Task: estimate the AM05 result for ordered Cd0.75Zn0.25Te0.75Se0.25 (Amm2).
Answer: me* 0.07 mₑ

Q: What does rev-vdW-DF2 give for ordered HfSe1.5S0.5 (P-3m1)?
A: The me* is 0.43 mₑ.

Task: estimate the GGA-PBE result for Na4SeSO8 (F222).
Answer: me* 0.70 mₑ

Task: estimate the GGA-PBE result for ordered Ge0.5Sn0.25Si0.25O2 (Pm).
Answer: me* 0.25 mₑ

Q: What does DFT-LDA give for In2AlPAs2 (Cm) (remark: doubtful: the gap is so narrow that the bands may be inverted)?
A: The me* is 0.03 mₑ.

Task: estimate the vdW-DF-C09 result for a sheet of Cu2Bi2Al2S3Cl8 (P63/m) (2 layers).
Answer: me* 0.52 mₑ

Task: estimate the rVV10 result for ordered GeS0.25Te0.5Se0.25 (Pm) (remark: doubtful).
Answer: me* 0.21 mₑ

Q: What does r²SCAN give for ordered Cd0.5Mg0.125Zn0.375Se0.375Te0.625 (Pm)?
A: The me* is 0.12 mₑ.

Task: estimate the GLLB-SC result for a two-dimensional crystal of BN (boron nitride) (Fmm2) (1 ML).
Answer: me* 1.30 mₑ

Q: What does r²SCAN give for LaLu5Sc2O12 (Cm)?
A: The me* is 3.30 mₑ.

Q: What does PBEsol+D3(BJ) give for a sheet of 2H-SnS2 (P-3m1) (5 layers)?
A: The me* is 0.37 mₑ.

Task: estimate the PBE+D3(BJ) result for ordered As2S1.5Se1.5 (Cm).
Answer: me* 0.17 mₑ

Task: estimate the GGA-PBE result for MgBe3O4 (P3m1).
Answer: me* 0.66 mₑ

Task: estimate the r2SCAN+D3(BJ) result for ZrSn3S8 (P-3m1).
Answer: me* 0.57 mₑ

Q: What does r²SCAN give for Si3Sn2Ge (Cm)?
A: The me* is 0.28 mₑ.

Q: What does r2SCAN+D3(BJ) give for a two-dimensional crystal of stibnite-type bismuth sulphide (1 ML)?
A: The me* is 0.36 mₑ.

Q: What does GGA-PBE give for ordered Ge0.5Si0.5O2 (P21/c)?
A: The me* is 0.32 mₑ.

Q: What does GGA-PBE give for a two-dimensional crystal of orthorhombic germanium(II) selenide (3-layer slab) (remark: doubtful)?
A: The me* is 2.17 mₑ.

Task: estimate the rev-vdW-DF2 result for 2H-molybdenum(IV) telluride (P63/mmc).
Answer: me* 0.49 mₑ

Task: estimate the GGA-PBEsol result for Ga2Al2Se3S3 (Cm).
Answer: me* 0.18 mₑ

Task: estimate the GLLB-SC result for ordered GaTe0.25Se0.5S0.25 (P2/m) (remark: doubtful).
Answer: me* 0.34 mₑ

Task: estimate the DFT-LDA result for a sheet of InSe (R3m) (2 layers).
Answer: me* 0.14 mₑ

Q: What does GGA-PBEsol give for Al4As3P (Cm) (remark: doubtful)?
A: The me* is 0.42 mₑ.

Task: estimate the DFT-LDA result for a two-dimensional crystal of LiSbO2 (P4mm) (3-layer slab).
Answer: me* 0.37 mₑ